OH-terminated α-cristobalite SiO<sub>2</sub>(101) with 4.9 single Si-OH groups per nm², band of the bend of OH bonded to Si (mixed with the Si-O stretch of OH bonded to Si; one mode per cell) at the reacting site after the step O-HfCl3* + H2S → O-HfCl2(SH)* + HCl (earlier: HfCl4 binds at O-H and loses Cl as HCl), 1.6 nm² supercell by DFT-PBEsol (remark: not checked against measurements; the product may have lower forms) => absolute IR intensity A per cell (E-field perpendicular to the surface) 23 km/mol